* ScBi3O6 (P21/c): DFT-LDA (remark: doubtful: it includes the strain energy of another functional's geometry) ΔHf -2.1 eV per atom
* L10 PtV, (110) surface plane, 5.7-Å-thick slab: r2SCAN meta-GGA surface energy per unit area 2.8 J m⁻²
* Cr5W4 (I4/mmm), (100) surface plane, 8.9-Å-thick slab: DFT (PBEsol) surface energy per unit area 3.8 J m⁻²
* Al2NiO4 (I41/amd), B-for-Ni substitution, sublattice concentration 1/4: r2SCAN meta-GGA (remark: doubtful: it includes the strain energy of another functional's geometry) energy of substitution -1.4 eV
* AgCu (P4/nmm), (100) surface, 7.1 Å film: HSE06 hybrid DFT WF 4.0 eV
* Mo2FeRbO8 (P-3), (10-10) surface plane, 4.9-Å-thick slab: r2SCAN meta-GGA (remark: not the ground state) total magnetic moment per atom 0.4 μB per atom
* Zn4SeS3 (Cm): PET-OMat-S (machine-learned potential) arithmetic mean of the Voigt and Reuss shear moduli 31.33 GPa, Young's modulus (Voigt–Reuss–Hill average) 80.82 GPa, Poisson's ratio (Voigt–Reuss–Hill average) 0.290, longitudinal wave velocity of the polycrystalline aggregate 4.959 km/s, S-wave velocity of the polycrystalline material 2.697 km/s, Debye temperature ΘD from the average sound velocity 324.4 K
* Zn2CuAg (I-4m2), (100) surface plane, 7.4-Å-thick slab: r2SCAN+SOC WF 4.3 eV